First-principles data

formula	symmetry	case	theory	remark	result
Cd<sub>2</sub>SeTe	P-4m2	uniaxial strain ∥ [100]: +3%, transverse dimensions constant	LDA	-	energy relative to the unstrained cell 6.282 meV/atom; uniaxial stress, positive in tension 2.164 GPa
Zn4TeSSe2	Cm	uniaxial [010] strain of -1.2%	r2SCAN	-	energy relative to the unstrained cell 0.930 meV/atom; uniaxial stress, positive in tension -1.003 GPa
Pb4SSeTe2	Imma	[010]–[001] shear strain: +1.5%	PET-OMAD-S (machine-learned potential)	-	energy relative to the unstrained cell 0.250 meV/atom; shear stress 0.168 GPa
Zr2PdMn3Al2	P3m1	+1.6% biaxial strain in the (10-10) plane, other dimensions held	r2SCAN	doubtful	energy relative to the unstrained cell 6.494 meV/atom; mean in-plane stress, positive in tension 3.672 GPa